First-principles data

## Mg3PCl3 [#221]
HSE results
calculated E_gap: 3.3 eV